HfAl5 (space group Cmmm); PBEsol; lowest optical phonon at the zone centre (negative if imaginary) 148.4 cm⁻¹
Mg2TiO4 (space group P-3m1); r2SCAN+rVV10; energy of formation -3.09 eV per atom [experiment: Mg2TiO4 (Fd-3m): formation enthalpy = -2164 kJ/mol (298 K)]